DFT results

According to r2SCAN+DMFT at 600 K with a fixed double counting, LaCo₂Ni₃ [Pmma] (double counting: fixed, bands: r2scan, kelvin: 600) has a share of the density of states projected onto magnetic ions at the poorer gap edge in dynamical mean-field theory (0 if there is no gap or a wide band sets it) of 0.00 % and a mean long-time local moment on cobalt in dynamical mean-field theory of 0.78 Bohr magnetons.
According to r²SCAN, LaCe2H6 [Immm] has a magnetic moment per atom of 0.0 Bohr magnetons per atom.
According to r²SCAN, VWNi₂ [P1̄] has a magnetic moment per atom of 0.0 Bohr magnetons per atom.
According to the RPA on formation and cohesion (on r2SCAN's orbitals), LaIr₂O₆ [P3̄1m] has a ΔE_f^RPA of -1.50 eV/atom.